First-principles data

When Cs₃H₂F (001) (Immm, #71) (13.0 Å thin film) is calculated with PBEsol, the surface energy is 0.22 J/m2.